DFT results

Formula; Space group; System; Theory; Remark; Result
Ni(CH₂CHCH₂)₂/SiH₄/H₂ thermal ALD of NiSi (dosed in that order) on Ni/Si-terminated NiSi(111); -; doses: 10 Pa for 2 s then 100 Pa for 10 s then 100 Pa for 10 s, with 5 s purges; a mean-field microkinetic model on r2SCAN+rVV10//rev-vdW-DF2 (worse than guessing on published processes); "this model missed its lab check; growth from the precursor alone may be false; the model has no sink for the precursor's carbon, so any that stays limits growth; no growth of NiSi, with solid C favoured; that may be false, as this functional puts deposition too far uphill; not yet steady"; "net Ni GPC at 200 °C 0.012 atoms/nm²; net Si GPC at 200 °C 0.016 atoms/nm²"
H-terminated Si₀.₅Ge₀.₅(100)-(2×1) (one H per dimer atom); -; band of the Ge-H stretch of GeH bonded to three Si (one mode per cell) at the reacting site before the step Si-H* + MoO2Cl2 → Si-MoO2Cl* + HCl, computational cell 1.2 nm² in area; PBEsol; one random arrangement of the alloy; average length of the bonds undergoing the stretching vibration 1.547 Å
ZrO₂ in the monoclinic P21/c phase; -; polar-phase (101) in-plane lattice, ε∥ = -2%, this phase in its lowest-energy epitaxial orientation; r2SCAN+rVV10; the monoclinic phase is strongly distorted; "average transverse effective charge Z*T of Zr 5.38 e; average transverse effective charge Z*T of O -2.69 e"
amorphous InGaZnO₄ quenched at 3 K/ps; -; "O atom (bonded to 2 In and 1 Ga; 3.36 Å from the defect) (the lower in shift of 2 such) at interstitial H (charge +1; as a hydroxyl; nearest metals Zn at 2.4 Å, Zn at 2.4 Å, In at 2.5 Å, Ga at 2.6 Å and Ga at 2.9 Å)"; r²SCAN; "not checked against measurements; a learned potential made the glass; includes a lasting rearrangement of the glass; without the cell's charged background, about 0.2 eV higher per unit of positive charge; with the core hole its sign may differ"; "O 1s binding energy shift without final-state effects, relative to the O average in the defect-free film -0.32 eV; initial-state oxygen 1s core-electron binding energy minus that of the same atom without the defect 0.14 eV"
restructured bare (010)-oriented beta-Ga₂O₃ surface after exchanging 5.1 × 10¹⁴ O atoms/cm² for 2 F apiece; -; periodic surface cell, 1.37 nm² in area; r2SCAN+rVV10; a rebuilt layer, which a real surface needn't reach; "avg. Bader partial charge, added F on 2 Ga -0.74 e; mean F-Ga bond length for added fluorine bonded to 2 Ga 1.904 Å"
gas-phase reaction Hdmpd → dmpd + H; -; Hdmpd: 2,4-dimethyl-1,3-pentadiene, dmpd: 2,4-dimethylpentadienyl; rev-vdW-DF2//PBE0-D3(BJ); not checked against measurements; reaction enthalpy at 298 K 338.7 kJ/mol
Ru(101̄5) with adsorbed CH₃C(CH)CH₃; -; -; rev-vdW-DF2; -; "net adsorbate charge (Bader partitioning of the electron density) -0.38 e; ΔWF on adsorption, 1.35 nm² per adsorbate -0.43 eV; harmonic ν_max of the adsorbate 3006 cm-1"
AlN(101̄0) (clean surface); -; "F atom (in F4W; bonded to W, and to Al of the surface; one of 2 alike) of reacted WF6 (split into F4W (on Al and N) and 2 × F (on Al)), adsorbed at an areal density of 1.08/nm²"; r2SCAN ΔSCF on r2SCAN+rVV10 geometries; "its lab check passed, but had no case like this; other products may be lower"; F 1s binding energy (referenced to the vacuum level of the adsorbate-free surface, calibrated to one measured line) 690.64 eV
polar orthorhombic (Pca21) Hf0.5Zr0.5O2 with Si on 6.25% of the cation sites; -; (111) film at -2% biaxial strain, one quasi-random Hf15Zr15Si2O64 cell, single domain, axis 1 the long one and 3 along the polarization as counted from fluorite; LDA; not checked against measurements; "elastic stiffness constant C11 381 GPa; elastic stiffness constant C22 404 GPa; elastic stiffness constant C33 391 GPa; elastic stiffness constant C23 150 GPa; elastic stiffness constant C13 139 GPa; elastic stiffness constant C12 169 GPa"
F-decorated O vacancy near the interface of amorphous HfO₂ on amorphous InGa₃Zn₂O₈; -; within non-crystalline HfO₂, 5.8 Å from interface no. 1; r²SCAN; "one site in one model; shallow levels aren't counted"; Fermi-level-independent charge state in the band gap of amorphous InGa₃Zn₂O₈ 1 e
HfSi; Pnma, #62; Hfᵢ, hafnium split-interstitial pair on the hafnium sublattice, minimum-energy dumbbell found; PBEsol + dilute-defect thermodynamics; not checked against measurements; "Arrhenius formation energy at 300 °C at exact stoichiometry 9.08 eV; Arrhenius formation energy at 300 °C in Hf-rich material (0.2 at.% excess Hf) 6.73 eV; Arrhenius formation energy at 300 °C in Si-rich material (0.2 at.% excess Si) 10.58 eV"
β-Si₃N₄; -; Ag_Si, overall spin moment 3 μB when the defect charge is 0, 2 μB when it is -1; DD-r2SCAN; such values missed their lab check; "emission FWHM at 0 K for electron capture in charge state 0 0.59 eV; 0 K emission peak width (FWHM) for capture of a VBM hole by the -1 charge state 0.50 eV"
Si-O bond cleavage in Si(OCH₃)₂(CH₂CH₂CH₃)-OCH₃ by OH⁻ in aqueous solution; -; 3 additional explicit water molecules, 1 M etchant, associative mechanism; ωB97M-V/C-PCM//B3LYP-D4; this method missed its lab check; "free energy of activation ΔG_act (25 °C, max. rise from reactants or any prior minimum) 82.1 kJ/mol; log10 k (Eyring, per bond, k in s⁻¹, 25 °C, 1 M etchant) -1.6"
Si-C hydrolysis step in acidic wet etching of low-k OSG (modeled by the Si(OH)₂F-CH₃ cluster) with aqueous H₃O⁺; -; 3 additional explicit water molecules, 1 M etchant, associative mechanism; r2SCAN-D4/SMD//B3LYP-D4; "this method missed its lab check; the change with temperature is unreliable; probably too high, as the hydronium must stay beside the bond"; "log10 k (Eyring, per bond, k in s⁻¹, 80 °C, 1 M etchant) -14.8; log10 k (Eyring, per bond, k in s⁻¹, 160 °C, 1 M etchant) -11.6"
the gas-phase dissociative ionization e⁻ + CHClBrI → CHClI⁺ + Br + 2 e⁻; -; -; PBE0-D3(BJ)//ωB97X-D3(BJ); -; thermochemical threshold at 0 K 10.48 eV
HfZrO₄; Pc, #7; V_Zr, polar orthorhombic phase, Hf and Zr in alternate (001) planes, charge -1, spin 1/2, about C1 symmetry, nucleus: Zr with 7 O at 2.09 to 2.32 Å, 2.98 Å from the atom with the most spin; PBEsol on HSE06 geometries; "the state is in doubt; the isotropic part is numerically unsure by about 3 MHz; the isotropic part lacks core polarization"; ⁹¹Zr isotropic hyperfine coupling constant -20.1 MHz